DFT results

pristine (10-10) facet of hexagonal wurtzite ZnO, etch step CH2F2(g) → CH2F (on 1 O and 1 Zn) + F (on 1 Zn), with the surface's Zn-O formed, and Zn-O parted (CH2F2 breaking its C-F bond), 1.34 nm² surface cell / r²SCAN+rVV10 (remark: charges from the smooth valence density) / partial charge (Bader) on the reacting zinc at the transition state 1.30 e / partial charge (Bader) on the reacting oxygen at the transition state -1.17 e / partial charge (Bader) on the reacting carbon at the transition state 0.86 e / partial charge (Bader) on the reacting fluorine at the transition state -0.67 e